Simulation summary

wet-etch step in which HF2⁻(aq) breaks the Si-Si bond of SiH2(OH)-Si(SiH3)2GeH3 (cluster model of SiGe), microsolvated by 3 extra waters, 1 mol/L etchant, associative route
functional: ωB97M-V/SMD//B3LYP-D4
remark: this method missed its lab check
G_rel of the reactant complex (RC) at 25 °C, with the infinitely separated reactants set to zero: 20.9 kJ mol⁻¹
Gibbs free energy of the first intermediate (adduct) relative to the separated reactants at 25 °C: 60.1 kJ mol⁻¹
Gibbs energy of the second transition state relative to the separated reactants (Si-F forms, Si-O breaks and H transfer, 25 °C): 73.3 kJ/mol
second-intermediate free energy referenced to the free reactants (adduct, 25 °C): 16.6 kJ mol⁻¹
Gibbs energy of the third transition state relative to the separated reactants (Si-Si breaks and H transfer, 25 °C): 49.9 kJ/mol
G_rel of intermediate 3 (bond cleaved, new substituent on the central atom, 25 °C, zero at isolated reactants): 17.2 kJ mol⁻¹

Ge–Si bond cleavage in Ge(SiH3)(OH)2-SiH3 (a cluster model of SiGe) by H3PO4 in aqueous solution, extra explicit H2O: 3, etchant: 1 mol/L, pathway: direct, no adduct
functional: ωB97M-V/C-PCM//B3LYP-D4
remark: this method missed its lab check
G_rel of the reactant complex (RC) at 25 °C, with the infinitely separated reactants set to zero: 15.3 kJ mol⁻¹
relative Gibbs energy ΔG of the intermediate (bond cleaved, incoming group bound to the central atom, 25 °C, separated reactants as zero): 153.9 kJ mol⁻¹
free energy of the second transition state (2 hydrogen transfers) with respect to the isolated reactants at 25 °C: 167.2 kJ mol⁻¹
relative free energy of the product complex (PC) at 25 °C, with the sum of the isolated reactants set to zero: -14.1 kJ mol⁻¹

Ge–H bond-breaking reaction between HF and the Ge(GeH3)3–H cluster model of Ge in water, extra explicit H2O: 3, etchant: 1 mol/L, pathway: direct, no adduct
functional: PBE0-D3(BJ)/SMD//B3LYP-D4
remark: this method missed its lab check
G_rel of the reactant complex (RC) at 25 °C, with the infinitely separated reactants set to zero: 23.2 kJ mol⁻¹
relative Gibbs free energy of the TS for Ge–F formation, Ge–H cleavage and H transfer at 25 °C (separated reactants = 0): 144.3 kJ mol⁻¹
relative free energy of the product complex (PC) at 25 °C, with the sum of the isolated reactants set to zero: 32.1 kJ mol⁻¹

Si nitride Si-N bond cleavage by HF2⁻ (Si(OH)2F-NHSiH3 cluster, aqueous phase), microsolvated by 3 extra waters, 1 mol/L etchant, associative route
functional: ωB97M-V/SMD//B3LYP-D4
remark: this method missed its lab check
G_rel of the reactant complex (RC) at 25 °C, with the infinitely separated reactants set to zero: 9.3 kJ mol⁻¹
Gibbs free energy of the first transition state (Si-F bond formation and H transfer) relative to the separated reactants at 25 °C: 35.9 kJ mol⁻¹
Gibbs free energy of the first intermediate (adduct) relative to the separated reactants at 25 °C: 4.2 kJ mol⁻¹
free energy of the second transition state (2 hydrogen transfers) with respect to the isolated reactants at 25 °C: 28.9 kJ mol⁻¹
second-intermediate free energy referenced to the free reactants (adduct, 25 °C): -9.3 kJ mol⁻¹
relative Gibbs energy of TS3 (Si-N scission, 25 °C, separated reactants = 0): -7.4 kJ mol⁻¹

the aqueous cleavage of the Si-O bond of Si(OH)F2-OSiH3 (a cluster model of SiO2) by H3PO4, 3 further explicit waters, etchant at 1 mol/L, associative path
functional: LC-ωPBE-D3(BJ)/SMD//B3LYP-D4
remark: this method missed its lab check
G_rel of the reactant complex (RC) at 25 °C, with the infinitely separated reactants set to zero: 10.9 kJ mol⁻¹
free energy of the Si–O bond-forming transition state TS1 relative to the isolated reactants at 25 °C: 36.4 kJ mol⁻¹
Gibbs free energy of the first intermediate (adduct) relative to the separated reactants at 25 °C: 26.9 kJ mol⁻¹
second-intermediate free energy referenced to the free reactants (adduct, 25 °C): 45.8 kJ mol⁻¹
relative Gibbs energy of TS3 (Si-O scission, 25 °C, separated reactants = 0): 50.7 kJ mol⁻¹
relative free energy of the product complex (PC) at 25 °C, with the sum of the isolated reactants set to zero: 43.2 kJ mol⁻¹

aqueous GeH(GeH3)F-H + HF2⁻ reaction (Ge–H scission in a cluster model of Ge), extra explicit H2O: 3, etchant: 1 mol/L, pathway: direct, no adduct
functional: PBE0-D3(BJ)/SMD//B3LYP-D4
remark: this method missed its lab check
G_rel of the reactant complex (RC) at 25 °C, with the infinitely separated reactants set to zero: 23.5 kJ mol⁻¹
Gibbs energy of the transition state relative to the separated reactants (Ge-F forms, Ge-O forms, Ge-H breaks and 2 H transfers, 25 °C): 124.4 kJ/mol
relative free energy of the product complex (PC) at 25 °C, with the sum of the isolated reactants set to zero: 9.5 kJ mol⁻¹

aqueous-phase reaction of NH2O⁻ with Si(OH)3-SiH3 (Si cluster model) that breaks the Si-Si bond, microsolvated by 3 extra waters, 1 mol/L etchant, associative route
functional: DLPNO-CCSD(T)/CBS//B3LYP-D4 plus ωB97M-V/SMD solvation
remark: this method missed its lab check
G_rel of the reactant complex (RC) at 25 °C, with the infinitely separated reactants set to zero: -31.1 kJ mol⁻¹
free energy of the Si–O bond-forming transition state TS1 relative to the isolated reactants at 25 °C: 9.8 kJ mol⁻¹
Gibbs free energy of the first intermediate (adduct) relative to the separated reactants at 25 °C: -3.8 kJ mol⁻¹
ΔG‡ of TS2 (Si–Si scission, 25 °C) measured from the separated reactants: 16.1 kJ mol⁻¹
Gibbs free energy of the second intermediate (bond cleaved, new group on the central atom) relative to the separated reactants at 25 °C: -14.0 kJ mol⁻¹
free energy of the H-transfer transition state TS3 relative to the isolated reactants at 25 °C: -11.3 kJ mol⁻¹

HF2⁻ attack with Si–N bond breaking at the Si(NH2)2-NH site of a Si(NH2)2NH(SiH2NH) ring cluster representing silicon nitride in aqueous medium, microsolvated by 3 extra waters, 1 mol/L etchant, associative route
functional: PBE0-D3(BJ)/SMD//B3LYP-D4
remark: this method missed its lab check
G_rel of the reactant complex (RC) at 25 °C, with the infinitely separated reactants set to zero: 24.7 kJ mol⁻¹
free energy of the Si–F bond-forming transition state TS1 relative to the isolated reactants at 25 °C: 43.0 kJ mol⁻¹
Gibbs free energy of the first intermediate (adduct) relative to the separated reactants at 25 °C: -22.7 kJ mol⁻¹
second-intermediate free energy referenced to the free reactants (adduct, 25 °C): -39.9 kJ mol⁻¹
relative free energy of the product complex (PC) at 25 °C, with the sum of the isolated reactants set to zero: -103.4 kJ mol⁻¹

the aqueous cleavage of the Si-O bond of Si(OH)3-OSiH3 (a cluster model of SiO2) by HF with H3O⁺, 3 further explicit waters, etchant at 1 mol/L, its parts already together, associative path
functional: ωB97M-V/SMD//B3LYP-D4
remark: this method missed its lab check
G_rel of the reactant complex (RC) at 25 °C, with the infinitely separated reactants set to zero: 25.9 kJ mol⁻¹
Gibbs free energy of the first transition state (Si-F bond formation and H transfer) relative to the separated reactants at 25 °C: 62.5 kJ mol⁻¹
Gibbs free energy of the first intermediate (adduct) relative to the separated reactants at 25 °C: 44.3 kJ mol⁻¹
Gibbs energy ΔG of transition state 2 (transfer of hydrogen) relative to the infinitely separated reactants at 25 °C: 48.2 kJ mol⁻¹
second-intermediate free energy referenced to the free reactants (adduct, 25 °C): 37.5 kJ mol⁻¹
relative Gibbs energy of TS3 (Si-O scission, 25 °C, separated reactants = 0): 39.6 kJ mol⁻¹

water-induced Ge–H bond rupture in GeH(SiH3)(OH)–H, a cluster model for SiGe, in aqueous solution, direct reaction in pure water with 3 more waters included explicitly, no intermediate adduct
functional: r2SCAN-D4/SMD//B3LYP-D4
remark: this method missed its lab check
G_rel of the reactant complex (RC) at 25 °C, with the infinitely separated reactants set to zero: 12.8 kJ mol⁻¹
free energy barrier measured from the isolated reactants at 25 °C for forming Ge–O and breaking Ge–H with 3 H transfers: 134.6 kJ mol⁻¹
relative free energy of the product complex (PC) at 25 °C, with the sum of the isolated reactants set to zero: -9.2 kJ mol⁻¹

H3O⁺-assisted Si–O bond scission by HF in the tin silicate cluster Si(OH)3-OSn(OH)3 in water, extra explicit H2O: 3, etchant: 1 mol/L, preassociated, mechanism: associative
functional: PBE0-D3(BJ)/SMD//B3LYP-D4
remark: this method missed its lab check; includes the metal's uptake of water; the metal may hold too few waters; forms with a further bridge, which can be much lower, were left out
G_rel of the reactant complex (RC) at 25 °C, with the infinitely separated reactants set to zero: -56.8 kJ mol⁻¹
Gibbs free energy of the first transition state (Si-F bond formation and H transfer) relative to the separated reactants at 25 °C: -7.5 kJ mol⁻¹
Gibbs free energy of the first intermediate (adduct) relative to the separated reactants at 25 °C: -22.1 kJ mol⁻¹
free energy of the second transition state (2 hydrogen transfers) with respect to the isolated reactants at 25 °C: -15.8 kJ mol⁻¹
second-intermediate free energy referenced to the free reactants (adduct, 25 °C): -41.1 kJ mol⁻¹
relative Gibbs energy of TS3 (Si-O scission, 25 °C, separated reactants = 0): -22.5 kJ mol⁻¹

In–As bond cleavage in In(OH)2(H2O)-AsH2 (a cluster model of InAs) by HBr in aqueous solution, 3 more waters included explicitly, 1 mol dm⁻³ etchant with its components already associated, metal first takes up the new ligand
functional: DLPNO-CCSD(T)/CBS//B3LYP-D4 plus ωB97M-V/SMD solvation
remark: this method missed its lab check; includes the metal's uptake of water; the metal may hold too few waters
G_rel of the reactant complex (RC) at 25 °C, with the infinitely separated reactants set to zero: -52.0 kJ mol⁻¹
free energy of the In–Br bond-forming transition state TS1 relative to the isolated reactants at 25 °C: -33.6 kJ mol⁻¹
G(first intermediate) − G(separated reactants) at 25 °C (intermediate with the bond intact and a new non-water group on the metal): -77.4 kJ mol⁻¹
free energy of the second transition state (3 hydrogen transfers) with respect to the isolated reactants at 25 °C: 31.2 kJ mol⁻¹
ΔG(IM2) relative to isolated reactants (bond unbroken, new metal-bound group other than H₂O, T = 25 °C): -15.7 kJ mol⁻¹
relative Gibbs energy of TS3 (In-As scission, 25 °C, separated reactants = 0): -8.5 kJ mol⁻¹

the aqueous cleavage of the In-O bond of In(OH)2(H2O)-OZn(OH)(H2O)2 (a cluster model of an oxide of In, Ga, Zn or Sn, such as IGZO or ITO) by H3PO4, 3 further explicit waters, etchant at 1 mol/L, a path on which the metal first binds the new group
functional: r2SCAN-D4/SMD//B3LYP-D4
remark: this method missed its lab check; includes the metal's uptake of water; the metal may hold too few waters; forms with a further bridge, which can be much lower, were left out
G_rel of the reactant complex (RC) at 25 °C, with the infinitely separated reactants set to zero: -62.4 kJ mol⁻¹
free energy of the In–O bond-forming transition state TS1 relative to the isolated reactants at 25 °C: -35.4 kJ mol⁻¹
G(first intermediate) − G(separated reactants) at 25 °C (intermediate with the bond intact and a new non-water group on the metal): -79.4 kJ mol⁻¹
ΔG(IM2) relative to isolated reactants (bond unbroken, new metal-bound group other than H₂O, T = 25 °C): -69.6 kJ mol⁻¹
relative Gibbs energy of TS3 (In-O scission, 25 °C, separated reactants = 0): -56.3 kJ mol⁻¹
relative free energy of the product complex (PC) at 25 °C, with the sum of the isolated reactants set to zero: -65.1 kJ mol⁻¹

neutral Si–N hydrolysis of Si(OH)3-NHSi(OH)3 (Si3N4 cluster model) in water, associative mechanism, in pure water, 3 extra water molecules treated explicitly
functional: ωB97M-V/SMD//B3LYP-D4
remark: this method missed its lab check
G_rel of the reactant complex (RC) at 25 °C, with the infinitely separated reactants set to zero: 5.4 kJ mol⁻¹
free energy of the Si–O bond-forming transition state TS1 relative to the isolated reactants at 25 °C: 64.4 kJ mol⁻¹
Gibbs free energy of the first intermediate (adduct) relative to the separated reactants at 25 °C: 61.2 kJ mol⁻¹
free energy of the second transition state (2 hydrogen transfers) with respect to the isolated reactants at 25 °C: 74.2 kJ mol⁻¹
second-intermediate free energy referenced to the free reactants (adduct, 25 °C): 18.7 kJ mol⁻¹
relative Gibbs energy of TS3 (Si-N scission, 25 °C, separated reactants = 0): 21.2 kJ mol⁻¹

Ge–Si bond cleavage in GeH(GeH3)2-SiH3 (a cluster model of SiGe) by OH⁻ in aqueous solution, extra explicit H2O: 3, etchant: 1 mol/L, pathway: direct, no adduct
functional: r2SCAN-D4/SMD//B3LYP-D4
remark: this method missed its lab check
G_rel of the reactant complex (RC) at 25 °C, with the infinitely separated reactants set to zero: 32.2 kJ mol⁻¹
relative Gibbs energy ΔG of the intermediate (bond cleaved, incoming group bound to the central atom, 25 °C, separated reactants as zero): 113.4 kJ mol⁻¹
Gibbs energy ΔG of transition state 2 (transfer of hydrogen) relative to the infinitely separated reactants at 25 °C: 112.2 kJ mol⁻¹
relative free energy of the product complex (PC) at 25 °C, with the sum of the isolated reactants set to zero: 30.1 kJ mol⁻¹

silicon nitride wet-etch step in which water, aided by H3PO4, cleaves the Si-N bond of the model cluster Si(OH)3-NH2 in aqueous solution, microsolvated by 3 extra waters, 1 mol/L etchant, associative route
functional: DLPNO-CCSD(T)/CBS//B3LYP-D4 plus ωB97M-V/SMD solvation
remark: this method missed its lab check
G_rel of the reactant complex (RC) at 25 °C, with the infinitely separated reactants set to zero: -5.8 kJ mol⁻¹
free energy of the Si–O bond-forming transition state TS1 relative to the isolated reactants at 25 °C: 28.7 kJ mol⁻¹
Gibbs free energy of the first intermediate (adduct) relative to the separated reactants at 25 °C: 6.3 kJ mol⁻¹
second-intermediate free energy referenced to the free reactants (adduct, 25 °C): -1.6 kJ mol⁻¹
relative Gibbs energy of TS3 (Si-N scission, 25 °C, separated reactants = 0): 8.5 kJ mol⁻¹
relative free energy of the product complex (PC) at 25 °C, with the sum of the isolated reactants set to zero: -60.8 kJ mol⁻¹